Simulation summary

Q: What does PBEsol give for Mg4Se3Te (space group Cm) (uniaxially strained by +0.5% along [010]) (remark: without LO-TO splitting)?
A: The maximum zone-center phonon frequency (no LO-TO splitting) is 302 1/cm.

Q: What does PET-OMat-S (machine-learned potential) give for Hf2CrN (space group R-3m) (remark: without LO-TO splitting)?
A: The maximum zone-center phonon frequency (no LO-TO splitting) is 454 1/cm.

Task: estimate the HSE06+D3(BJ) result for PtAsO2F6 (space group Cmmm) (remark: without LO-TO splitting).
Answer: maximum zone-center phonon frequency (no LO-TO splitting) 1125 1/cm

Task: estimate the spline MEAM (force field) result for Si (space group Ia-3) (+1% biaxial strain in the (110) plane) (remark: without LO-TO splitting).
Answer: maximum zone-center phonon frequency (no LO-TO splitting) 571 1/cm
In experiments on unstrained Si (Fd-3m), the highest zone-centre phonon is 523 cm⁻¹ (298 K, Raman scattering).

Task: estimate the r²SCAN result for NaCN (sodium cyanide) (space group Pnma) (remark: without LO-TO splitting).
Answer: maximum zone-center phonon frequency (no LO-TO splitting) 2160 1/cm

Task: estimate the r²SCAN result for CuNb2S5O (space group P1) (remark: without LO-TO splitting).
Answer: maximum zone-center phonon frequency (no LO-TO splitting) 665 1/cm

Q: What does HSE06+D3(BJ) give for HfSn2S6 (space group R-3) (at 0.5 GPa) (remark: without LO-TO splitting)?
A: The maximum zone-center phonon frequency (no LO-TO splitting) is 345 1/cm.

Q: What does r²SCAN give for Lu2CuAu (space group Fm-3m) (keeping the Y2CuAu lattice) (remark: without LO-TO splitting)?
A: The maximum zone-center phonon frequency (no LO-TO splitting) is 107 1/cm.